With B3LYP-D4/C-PCM with 12 explicit outer waters, we obtain for the aqueous [Hf(OH)₃(H₂O)₄]⁺ ion (pentagonal-bipyramidal geometry, singlet state) an average hafnium–hydroxide bond distance of 2.067 Å, an average Hf–OH₂ bond length of 2.285 Å, a ⟨nHB⟩ donated to outer-shell waters of 10 and a mean count of accepted hydrogen bonds from outer-sphere water of 4.